First-principles data

Ca3CoRhO6 (P-1) by r2SCAN+U → F_vib(50 K) 58 meV atom⁻¹, F_vib(100 K) 56 meV atom⁻¹, F_vib(200 K) 47 meV atom⁻¹, F_vib(298 K) 29 meV atom⁻¹, F_vib(600 K) -64 meV atom⁻¹, F_vib(1000 K) -244 meV atom⁻¹
BaP2O6 (P212121, orthorhombic) by r2SCAN → F_vib(50 K) 92 meV atom⁻¹, F_vib(100 K) 90 meV atom⁻¹, F_vib(200 K) 80 meV atom⁻¹, F_vib(298 K) 64 meV atom⁻¹, F_vib(600 K) -17 meV atom⁻¹, F_vib(1000 K) -176 meV atom⁻¹
rhombohedral BiAlO3 by r2SCAN → F_vib(50 K) 66 meV atom⁻¹, F_vib(100 K) 64 meV atom⁻¹, F_vib(200 K) 55 meV atom⁻¹, F_vib(298 K) 38 meV atom⁻¹, F_vib(600 K) -50 meV atom⁻¹, F_vib(1000 K) -222 meV atom⁻¹
La3BiO3 (C2/m, monoclinic) by r2SCAN → F_vib(50 K) 36 meV atom⁻¹, F_vib(100 K) 32 meV atom⁻¹, F_vib(200 K) 12 meV atom⁻¹, F_vib(298 K) -17 meV atom⁻¹, F_vib(600 K) -149 meV atom⁻¹, F_vib(1000 K) -382 meV atom⁻¹
GdYV2O8 (I-4m2, tetragonal) by r2SCAN → F_vib(50 K) 71 meV atom⁻¹, F_vib(100 K) 70 meV atom⁻¹, F_vib(200 K) 60 meV atom⁻¹, F_vib(298 K) 43 meV atom⁻¹, F_vib(600 K) -43 meV atom⁻¹, F_vib(1000 K) -213 meV atom⁻¹
CaMgVO4F (C2/c, monoclinic) by r2SCAN → F_vib(50 K) 70 meV atom⁻¹, F_vib(100 K) 69 meV atom⁻¹, F_vib(200 K) 60 meV atom⁻¹, F_vib(298 K) 44 meV atom⁻¹, F_vib(600 K) -41 meV atom⁻¹, F_vib(1000 K) -209 meV atom⁻¹
Cu2In2Te3S (C2) by r2SCAN+rVV10 → F_vib(50 K) 24 meV atom⁻¹, F_vib(100 K) 17 meV atom⁻¹, F_vib(200 K) -8 meV atom⁻¹, F_vib(298 K) -45 meV atom⁻¹, F_vib(600 K) -202 meV atom⁻¹, F_vib(1000 K) -470 meV atom⁻¹
SrCuSeF (P4/nmm, tetragonal) by r2SCAN → F_vib(50 K) 28 meV atom⁻¹, F_vib(100 K) 23 meV atom⁻¹, F_vib(200 K) 0.0 meV atom⁻¹, F_vib(298 K) -33 meV atom⁻¹, F_vib(600 K) -178 meV atom⁻¹, F_vib(1000 K) -430 meV atom⁻¹
CaFeSn(PO4)3 (R3c, rhombohedral) by r2SCAN+U → F_vib(50 K) 90 meV atom⁻¹, F_vib(100 K) 88 meV atom⁻¹, F_vib(200 K) 80 meV atom⁻¹, F_vib(298 K) 65 meV atom⁻¹, F_vib(600 K) -11 meV atom⁻¹, F_vib(1000 K) -164 meV atom⁻¹
Zr5C4N (R-3m, rhombohedral) by r2SCAN → F_vib(50 K) 68 meV atom⁻¹, F_vib(100 K) 67 meV atom⁻¹, F_vib(200 K) 60 meV atom⁻¹, F_vib(298 K) 46 meV atom⁻¹, F_vib(600 K) -34 meV atom⁻¹, F_vib(1000 K) -194 meV atom⁻¹
Np(PO4)F (P21/c, monoclinic) by r2SCAN → F_vib(50 K) 79 meV atom⁻¹, F_vib(100 K) 77 meV atom⁻¹, F_vib(200 K) 67 meV atom⁻¹, F_vib(298 K) 50 meV atom⁻¹, F_vib(600 K) -37 meV atom⁻¹, F_vib(1000 K) -204 meV atom⁻¹
Co3Ni4 (I4/mmm, tetragonal) by r2SCAN → F_vib(50 K) 38 meV atom⁻¹, F_vib(100 K) 37 meV atom⁻¹, F_vib(200 K) 24 meV atom⁻¹, F_vib(298 K) 1 meV atom⁻¹, F_vib(600 K) -112 meV atom⁻¹, F_vib(1000 K) -321 meV atom⁻¹
ordered Mg0.5Zn0.5Te (R3m, rhombohedral) by r2SCAN+rVV10 → F_vib(50 K) 26 meV atom⁻¹, F_vib(100 K) 19 meV atom⁻¹, F_vib(200 K) -5 meV atom⁻¹, F_vib(298 K) -41 meV atom⁻¹, F_vib(600 K) -194 meV atom⁻¹, F_vib(1000 K) -457 meV atom⁻¹
CsAgBr2 (Cmcm, orthorhombic) by r2SCAN+rVV10 → F_vib(50 K) 11 meV atom⁻¹, F_vib(100 K) 0.0 meV atom⁻¹, F_vib(200 K) -38 meV atom⁻¹, F_vib(298 K) -88 meV atom⁻¹, F_vib(600 K) -286 meV atom⁻¹, F_vib(1000 K) -609 meV atom⁻¹
K2SnSe3 (P-1, triclinic) by r2SCAN+rVV10 → F_vib(50 K) 20 meV atom⁻¹, F_vib(100 K) 13 meV atom⁻¹, F_vib(200 K) -16 meV atom⁻¹, F_vib(298 K) -56 meV atom⁻¹, F_vib(600 K) -224 meV atom⁻¹, F_vib(1000 K) -505 meV atom⁻¹
Cs2NaMn(CN)6 (P21/c, monoclinic) by r2SCAN → F_vib(50 K) 87 meV atom⁻¹, F_vib(100 K) 83 meV atom⁻¹, F_vib(200 K) 66 meV atom⁻¹, F_vib(298 K) 41 meV atom⁻¹, F_vib(600 K) -71 meV atom⁻¹, F_vib(1000 K) -272 meV atom⁻¹
CsMn4Cl9 (I41/a, tetragonal) by r2SCAN+U+rVV10 → F_vib(50 K) 28 meV atom⁻¹, F_vib(100 K) 23 meV atom⁻¹, F_vib(200 K) 1 meV atom⁻¹, F_vib(298 K) -33 meV atom⁻¹, F_vib(600 K) -177 meV atom⁻¹, F_vib(1000 K) -429 meV atom⁻¹
FeB2O4 (P-1, triclinic) by r2SCAN+U → F_vib(50 K) 111 meV atom⁻¹, F_vib(100 K) 111 meV atom⁻¹, F_vib(200 K) 107 meV atom⁻¹, F_vib(298 K) 98 meV atom⁻¹, F_vib(600 K) 44 meV atom⁻¹, F_vib(1000 K) -76 meV atom⁻¹
CoTeO4 (P2/m, monoclinic) by r2SCAN+U+rVV10 → F_vib(50 K) 71 meV atom⁻¹, F_vib(100 K) 70 meV atom⁻¹, F_vib(200 K) 62 meV atom⁻¹, F_vib(298 K) 47 meV atom⁻¹, F_vib(600 K) -35 meV atom⁻¹, F_vib(1000 K) -197 meV atom⁻¹
Cu2Te2O5Cl2 (P-4) by r2SCAN → F_vib(50 K) 54 meV atom⁻¹, F_vib(100 K) 51 meV atom⁻¹, F_vib(200 K) 36 meV atom⁻¹, F_vib(298 K) 12 meV atom⁻¹, F_vib(600 K) -97 meV atom⁻¹, F_vib(1000 K) -300 meV atom⁻¹
SnGeSe2 (Pmc21) by r2SCAN+rVV10 → F_vib(50 K) 21 meV atom⁻¹, F_vib(100 K) 14 meV atom⁻¹, F_vib(200 K) -13 meV atom⁻¹, F_vib(298 K) -52 meV atom⁻¹, F_vib(600 K) -216 meV atom⁻¹, F_vib(1000 K) -492 meV atom⁻¹
AgC2N2H4S (P-1, triclinic) by r2SCAN+rVV10 → F_vib(50 K) 185 meV atom⁻¹, F_vib(100 K) 183 meV atom⁻¹, F_vib(200 K) 172 meV atom⁻¹, F_vib(298 K) 157 meV atom⁻¹, F_vib(600 K) 85 meV atom⁻¹, F_vib(1000 K) -49 meV atom⁻¹
BaZrO3 (Imma, orthorhombic) by r2SCAN → F_vib(50 K) 52 meV atom⁻¹, F_vib(100 K) 49 meV atom⁻¹, F_vib(200 K) 36 meV atom⁻¹, F_vib(298 K) 13 meV atom⁻¹, F_vib(600 K) -94 meV atom⁻¹, F_vib(1000 K) -292 meV atom⁻¹
Cd3O2S (Cc) by r2SCAN → F_vib(50 K) 41 meV atom⁻¹, F_vib(100 K) 36 meV atom⁻¹, F_vib(200 K) 17 meV atom⁻¹, F_vib(298 K) -11 meV atom⁻¹, F_vib(600 K) -138 meV atom⁻¹, F_vib(1000 K) -366 meV atom⁻¹
MgNiGe (Pnma, orthorhombic) by r2SCAN → F_vib(50 K) 34 meV atom⁻¹, F_vib(100 K) 32 meV atom⁻¹, F_vib(200 K) 15 meV atom⁻¹, F_vib(298 K) -11 meV atom⁻¹, F_vib(600 K) -135 meV atom⁻¹, F_vib(1000 K) -359 meV atom⁻¹
wurtzite-stannite Cu2HgSiSe4 by r2SCAN → F_vib(50 K) 28 meV atom⁻¹, F_vib(100 K) 22 meV atom⁻¹, F_vib(200 K) -2 meV atom⁻¹, F_vib(298 K) -37 meV atom⁻¹, F_vib(600 K) -186 meV atom⁻¹, F_vib(1000 K) -443 meV atom⁻¹
Sr6MnN5 (P63/mcm, hexagonal) by r2SCAN → F_vib(50 K) 44 meV atom⁻¹, F_vib(100 K) 40 meV atom⁻¹, F_vib(200 K) 24 meV atom⁻¹, F_vib(298 K) -1 meV atom⁻¹, F_vib(600 K) -120 meV atom⁻¹, F_vib(1000 K) -336 meV atom⁻¹
CaRh2O4 (Fd-3m, cubic) by r2SCAN → F_vib(50 K) 69 meV atom⁻¹, F_vib(100 K) 68 meV atom⁻¹, F_vib(200 K) 61 meV atom⁻¹, F_vib(298 K) 46 meV atom⁻¹, F_vib(600 K) -33 meV atom⁻¹, F_vib(1000 K) -194 meV atom⁻¹
CuMnZrS4 (Imma, orthorhombic) by r2SCAN → F_vib(50 K) 36 meV atom⁻¹, F_vib(100 K) 33 meV atom⁻¹, F_vib(200 K) 16 meV atom⁻¹, F_vib(298 K) -11 meV atom⁻¹, F_vib(600 K) -136 meV atom⁻¹, F_vib(1000 K) -361 meV atom⁻¹
ordered Mg0.5Hg0.5Te (P-4m2, tetragonal) by r2SCAN+rVV10 → F_vib(50 K) 20 meV atom⁻¹, F_vib(100 K) 11 meV atom⁻¹, F_vib(200 K) -20 meV atom⁻¹, F_vib(298 K) -62 meV atom⁻¹, F_vib(600 K) -236 meV atom⁻¹, F_vib(1000 K) -526 meV atom⁻¹
monoclinic wolframite-type CuWO4 by r2SCAN → F_vib(50 K) 71 meV atom⁻¹, F_vib(100 K) 70 meV atom⁻¹, F_vib(200 K) 61 meV atom⁻¹, F_vib(298 K) 45 meV atom⁻¹, F_vib(600 K) -40 meV atom⁻¹, F_vib(1000 K) -206 meV atom⁻¹
CaLaO(BO3) (Pnma, orthorhombic) by r2SCAN → F_vib(50 K) 78 meV atom⁻¹, F_vib(100 K) 76 meV atom⁻¹, F_vib(200 K) 67 meV atom⁻¹, F_vib(298 K) 50 meV atom⁻¹, F_vib(600 K) -36 meV atom⁻¹, F_vib(1000 K) -203 meV atom⁻¹